| formula | space group | method | formation enthalpy [eV per atom] |
|---|---|---|---|
| SnGeSe2 | R3m | r²SCAN+rVV10 | -0.28 |